Compound	Space group	Case	Theory	Remark	Density of states within about 0.4 eV of the Fermi level [states/eV per atom]
NiCoSi$_{4}$	P4/mmm	neutral Ni vacancy defect (Vac$_{\mathrm{Ni}}$), 24 atoms/cell	DFT-LDA	-	0.245
TiZrCN	R3m	B substituting for N (next to 6 Ti), 12.5% B	r2SCAN meta-GGA	-	0.274
InAuO$_{2}$	R$\bar{3}$m	N-for-O substitution (N$_{\mathrm{O}}$), 25% N doping	TPSS	-	0.457
LiInTe2	P4/mmm	-	DFT (PBEsol)	doubtful	0.467
AlIrY	Imma	Zn-for-Al substitution (Zn$_{\mathrm{Al}}$), 25% Zn doping	DFT (PBEsol)	-	0.609
AlBaSi	P$\bar{6}$m2	Ga-for-Si substitution (Ga$_{\mathrm{Si}}$), 25% Ga doping	DFT (PBEsol)	-	0.547
Ta$_{2}$NbTi$_{2}$C$_{5}$	R3m	Hf-for-Ta substitution (Hf$_{\mathrm{Ta}}$) (site 2 of 2), 25% Hf doping	DFT (PBE)	-	0.284
NbTaC$_{2}$	Pmma	Pb-for-Nb substitution (Pb$_{\mathrm{Nb}}$), 1/8 substitution	RPBE	-	0.404
ZrHfN$_{2}$	P3m1	Ta-for-Zr substitution (Ta$_{\mathrm{Zr}}$) (site 3 of 4), 8.33% Ta doping	DFT (PBE)	-	0.269
InGaAl2N4	P4mm	-	DFT (PBE)	-	0.038
InSbTe$_{3}$	P$\bar{1}$	neutral Sb antisite on the In site (Sb$_{\mathrm{In}}$), 30 atoms/cell	DFT (PBE)	-	0.340
cesium superoxide (CsO$_{2}$)	I4/mmm	-2% biaxial strain in the (001) plane	r2SCAN meta-GGA	-	1.467